{"formula": "Sr₄Pd₄SbAs₃", "sg": "Imm2", "xc": "r2SCAN+rVV10", "enthalpy of mixing ΔH_mix from the P63/mmc end members SrPdSb and SrPdAs [meV/atom]": 7.464}
{"formula": "Sr₄Pd₄Sb₃As", "sg": "Imm2", "xc": "optB88-vdW", "enthalpy of mixing ΔH_mix from the P63/mmc end members SrPdSb and SrPdAs [meV/atom]": 7.624}